formula  case  theory  remark  result
freestanding AlN thin film with (10-10) orientation and 6 cation layers derived from the wurtzite structure (P63mc)  p(3×2), clean surfaces, 1 La on Al sites per 92 Å², dopants in the top cation layer  r2SCAN on r2SCAN+rVV10 geometries  not checked against measurements  solution energy (taking up rock-salt LaN and giving off wurtzite AlN) -1.311 eV per La; vacuum-level offset of the doped film minus that of the undoped film (dopant-side face relative to the opposite face) -1.11 eV
free-standing (101)-oriented anatase TiO2 film (I41/amd, 6 cation layers thick)  2×1 lateral cell (39 Å²), no adsorbates, 1 substitutional La at Ti sites and 1 H_i, dopants in cation layer 1 from the surface  one-shot HSE06 on r2SCAN+rVV10 orbitals and geometries  not checked against measurements  solution energy (taking up hexagonal La2O3 and H2O and giving off rutile TiO2) 0.003 eV per La